According to optB88-vdW, a Hf substitutional on Zr in ZrI2Cl (Ama2) (1 out of 8) has a DOS within ~0.4 eV of EF of 0.602 states/eV per atom.

According to HSE06, a neutral S vacancy (site 4 of 4) in Bi5S7 (C2/m) (36-atom cell) has a DOS within ~0.4 eV of EF of 0.055 states/eV per atom.

According to r²SCAN, Ti2Hf3Sb3 (P63/mcm) has a DOS within ~0.4 eV of EF of 0.777 states/eV per atom.

According to HSE06, Pt3V (P63/mmc) (remark: doubtful: the run may have ended in a false, metastable or unconverged electronic or spin state) has a DOS within ~0.4 eV of EF of 0.634 states/eV per atom, a spin polarization around the Fermi energy of 53.89 % and a maximum site-projected spin moment of 1.576 μ_B. As measured, Pt3V (phase not stated) has an ordered moment of 1 μB (for V, 1.7 K, atomically ordered).

According to r²SCAN, Sc4PAsBiSb (Imma) has a DOS within ~0.4 eV of EF of 0.193 states/eV per atom and an alloy formation enthalpy from the Imma parent compounds Sc4PAsBi2 and Sc4PAsSb2 of -10.18 meV/atom.

At the r²SCAN+SOC level, MoIr2 (Pnma) shows a DOS within ~0.4 eV of EF of 0.522 states/eV per atom.

At the PBEsol level, a neutral La antisite on the Al site (site 1 of 4) in Al8La3Sr (Cm) (36 atoms/cell) shows a DOS within ~0.4 eV of EF of 0.580 states/eV per atom.

At the r²SCAN+rVV10 level, a Ti substitutional on Cr (site 1 of 3) in Cr3W5N8 (P3m1) (with 16.7% titanium) shows a DOS within ~0.4 eV of EF of 0.397 states/eV per atom, a spin polarization around the Fermi energy of 14.64 %, a total magnetization of the cell of 10.2 μ_B and a maximum site-projected spin moment of 1.815 μ_B.

At the PBEsol level, VTe5 (Cmcm) shows a DOS within ~0.4 eV of EF of 0.388 states/eV per atom and a maximum site-projected spin moment of 1.157 μ_B.

At the HSE06 level, a Ti substitutional on Ta (next to 5 Ru and 3 Ta) in RuTa2 (P-3m1) (1 out of 24) shows a DOS within ~0.4 eV of EF of 0.299 states/eV per atom.

According to HSE06, SnPtLu (P31m) has a DOS within ~0.4 eV of EF of 0.280 states/eV per atom.

According to LDA, a Pt substitutional on W in tungsten diarsenide (C2/m) (with 16.7% platinum) has a DOS within ~0.4 eV of EF of 0.433 states/eV per atom.

According to LDA, Ni5AsTe2 (Fmmm) has a DOS within ~0.4 eV of EF of 0.751 states/eV per atom.

At the PBEsol level, Al2Cu5V (Pmmm) shows a DOS within ~0.4 eV of EF of 0.420 states/eV per atom and a maximum site-projected spin moment of 1.054 μ_B.

According to r²SCAN+SOC, W substituting for Sc in Sc2IrCu (Fm-3m) (1 in 16) has a DOS within ~0.4 eV of EF of 0.577 states/eV per atom.

According to PBEsol, ordered Hf0.5Zr0.5Ag (P4mm) has a DOS within ~0.4 eV of EF of 0.520 states/eV per atom, a Hill shear modulus of 56.21 GPa, a VRH Young's modulus of 147.0 GPa, a C11 of 170.7 GPa, a C12 of 106.1 GPa and a C13 of 105.7 GPa.

At the r²SCAN level, a Ga substitutional on Co in cobalt(II) telluride (P4/nmm) (1 out of 16) shows a DOS within ~0.4 eV of EF of 0.853 states/eV per atom.

According to r²SCAN+SOC, ordered Sr0.25Ca0.75Pt2 (Cm) has a DOS within ~0.4 eV of EF of 0.539 states/eV per atom.

According to WC, Ru7Ge2Si5 (P4/mmm) has a DOS within ~0.4 eV of EF of 0.182 states/eV per atom.

According to WC, BiSnIn (F-43m) (remark: doubtful) has a DOS within ~0.4 eV of EF of 0.285 states/eV per atom.

According to HSE06, Mn substituting for Ta in TaSi2 (P3112) (1 in 9) has a DOS within ~0.4 eV of EF of 0.215 states/eV per atom.

At the r²SCAN level, CoFeAs (P31m) shows a DOS within ~0.4 eV of EF of 0.669 states/eV per atom, a spin polarization around the Fermi energy of -33.96 % and a maximum site-projected spin moment of 2.823 μ_B.

At the r²SCAN+SOC level, an Ag substitutional on Cu (site 2 of 2) in Cu3SbTe4 (I-42m) (1 out of 12) shows a DOS within ~0.4 eV of EF of 0.345 states/eV per atom.

According to WC, Ca substituting for Sr (next to 6 Au and 12 Pd) in Sr2Pd5Au5 (Pmmm) (1 in 4) has a DOS within ~0.4 eV of EF of 0.470 states/eV per atom.